the product complex of the gas-phase ligand exchange GeCl3CH3 + Al(CH3)3 → GeCl2(CH3)2 + Al(CH3)2Cl, singlet
functional: PW6B95-D3(BJ)//ωB97X-D3(BJ)
remark: not checked against measurements
enthalpy at 298 K relative to the separated reactants: -156.0 kJ/mol

product complex of the gas-phase silylation Sc(Me-amd)Cp2 + SiH4 → Sc(Me-amd)(SiH3)Cp + CpH, singlet; Me-amd: N,N'-dimethylacetamidinate
functional: r2SCAN-D4//ωB97X-D3(BJ)
remark: not checked against measurements
enthalpy at 298 K relative to the separated reactants: 148.8 kJ/mol

intermediate of the gas-phase oxidative addition MoHCp(CO)2 + H2 → MoH3Cp(CO)2, singlet, with both the reactant and the product bonds
functional: PW6B95-D3(BJ)//ωB97X-D3(BJ)
remark: not checked against measurements
enthalpy at 298 K relative to the separated reactants: -94.8 kJ/mol

reactant complex of the gas-phase protolysis TaH2Cp2F + HF → TaHCp2F2 + H2, spin singlet
functional: PW6B95-D3(BJ)//ωB97X-D3(BJ)
remark: not checked against measurements
enthalpy at 298 K relative to the separated reactants: -52.4 kJ/mol

gas-phase GeH3Cl···AlH3 adduct formed prior to ligand exchange to GeH4 and AlH2Cl, spin singlet
functional: PBE0-D3(BJ)//ωB97X-D3(BJ)
remark: not checked against measurements
enthalpy at 298 K relative to the separated reactants: -44.3 kJ/mol

the reactant complex of the gas-phase protolysis NbI5 + CH3CH(CH3)OH → Nb(CH3CH(CH3)O)I4 + HI, singlet
functional: r2SCAN-D4//ωB97X-D3(BJ)
remark: not checked against measurements
enthalpy at 298 K relative to the separated reactants: -68.5 kJ/mol

the product complex of the gas-phase ligand exchange TaH(CH3)3Cl + SiH4 → TaH2(CH3)3 + SiH3Cl, singlet
functional: r2SCAN-D4//ωB97X-D3(BJ)
remark: not checked against measurements
enthalpy at 298 K relative to the separated reactants: 5.9 kJ/mol

product complex (PC) for AlCl3 + HBr → AlBrCl2 + HCl (protolysis, gas phase), spin singlet
functional: ωB97M-V//ωB97X-D3(BJ)
remark: not checked against measurements
enthalpy at 298 K relative to the separated reactants: -33.3 kJ/mol

the product complex of the gas-phase protolysis Pt(NH2)2F4 + NH3 → Pt(NH2)3F3 + HF, singlet
functional: r2SCAN-D4//ωB97X-D3(BJ)
remark: not checked against measurements; spin-contaminated; a species has a lower, rearranged form
enthalpy at 298 K relative to the separated reactants: -91.8 kJ/mol

product adduct in the gas-phase ligand-exchange reaction of WOF4 with Al(C2H5)3 to give WO(C2H5)F3 and Al(C2H5)2F, spin singlet
functional: PW6B95-D3(BJ)//ωB97X-D3(BJ)
remark: not checked against measurements
enthalpy at 298 K relative to the separated reactants: -185.4 kJ/mol

product complex of the gas-phase protolysis Ti(N(CH3)2)4 + CH3CH(CH3)OH → Ti(CH3CH(CH3)O)(N(CH3)2)3 + HN(CH3)2, spin singlet
functional: PBE0-D3(BJ)//ωB97X-D3(BJ)
remark: not checked against measurements
enthalpy at 298 K relative to the separated reactants: -99.1 kJ/mol

WOF4···CH3SH precursor complex on the gas-phase protolysis pathway to WO(CH3S)F3 + HF, spin singlet
functional: r2SCAN-D4//ωB97X-D3(BJ)
remark: not checked against measurements
enthalpy at 298 K relative to the separated reactants: -64.4 kJ/mol

the reactant complex of the gas-phase ligand exchange W(CH3)3Br2 + Al(CH3)3 → W(CH3)4Br + Al(CH3)2Br, doublet
functional: ωB97M-V//ωB97X-D3(BJ)
remark: not checked against measurements; strong spin-orbit coupling is left out
enthalpy at 298 K relative to the separated reactants: -38.1 kJ/mol

pre-reaction complex of the gas-phase oxidative addition Rh(Me-amd)(CO)2 + CH3OH → RhH(Me-amd)(CH3O)(CO)2, singlet; Me-amd: N,N'-dimethylacetamidinate
functional: PBE0-D3(BJ)//ωB97X-D3(BJ)
remark: not checked against measurements
enthalpy at 298 K relative to the separated reactants: -24.1 kJ/mol

gas-phase HfH2I2···BH3 adduct formed prior to ligand exchange to HfH3I and BH2I, spin singlet
functional: PW6B95-D3(BJ)//ωB97X-D3(BJ)
remark: not checked against measurements
enthalpy at 298 K relative to the separated reactants: -245.4 kJ/mol

product complex of the gas-phase abstraction Ru(acac)3 + OH → Ru(CH3C(O)CHC(CH2)O)(acac)2 + H2O, triplet; acac: acetylacetonate
functional: ωB97M-V//ωB97X-D3(BJ)
remark: not checked against measurements
enthalpy at 298 K relative to the separated reactants: -131.5 kJ/mol

encounter complex of Nb(CH3)3Cl2 and SiCl2 preceding the gas-phase insertion that yields Nb(SiCl3)(CH3)3Cl, spin singlet
functional: ωB97M-V//ωB97X-D3(BJ)
remark: not checked against measurements
enthalpy at 298 K relative to the separated reactants: -29.3 kJ/mol

product adduct in the gas-phase ligand-exchange reaction of GaH(CH3)2 with AlH3 to give GaH2(CH3) and AlH2(CH3), spin singlet
functional: ωB97M-V//ωB97X-D3(BJ)
remark: not checked against measurements
enthalpy at 298 K relative to the separated reactants: -133.1 kJ/mol

product complex of the gas-phase ligand exchange Rh(hfac)(CO)2 + SiH2Cl2 → RhCl(CO)2 + SiH2ClOC(CF3)(CHC(CF3)(O)), singlet; hfac: hexafluoroacetylacetonate
functional: r2SCAN-D4//ωB97X-D3(BJ)
remark: not checked against measurements
enthalpy at 298 K relative to the separated reactants: 11.3 kJ/mol

intermediate minimum on the potential energy surface for the gas-phase ligand exchange WH3F3 + BH3 → WH4F2 + BH2F, singlet, with both the reactant and the product bonds
functional: PW6B95-D3(BJ)//ωB97X-D3(BJ)
remark: not checked against measurements
enthalpy at 298 K relative to the separated reactants: -108.4 kJ/mol

product adduct in the gas-phase ligand-exchange reaction of MoF5 with SiH(CH3)3 to give MoHF4 and SiF(CH3)3, doublet spin state
functional: r2SCAN-D4//ωB97X-D3(BJ)
remark: not checked against measurements
enthalpy at 298 K relative to the separated reactants: -85.7 kJ/mol

Ga(CH3)3···PH3 precursor complex on the gas-phase protolysis pathway to Ga(CH3)2(PH2) + CH4, spin singlet
functional: PW6B95-D3(BJ)//ωB97X-D3(BJ)
remark: not checked against measurements
enthalpy at 298 K relative to the separated reactants: -27.9 kJ/mol

Zn(CH3)2···NH2 pre-reaction complex for gas-phase abstraction leading to Zn(CH2)(CH3) + NH3, doublet spin state
functional: PBE0-D3(BJ)//ωB97X-D3(BJ)
remark: not checked against measurements
enthalpy at 298 K relative to the separated reactants: -55.3 kJ/mol

product adduct in the gas-phase ligand-exchange reaction of TaH(CH3)2Cl2 with AlH3 to give TaH2(CH3)Cl2 and AlH2(CH3), spin singlet
functional: PW6B95-D3(BJ)//ωB97X-D3(BJ)
remark: not checked against measurements
enthalpy at 298 K relative to the separated reactants: -114.1 kJ/mol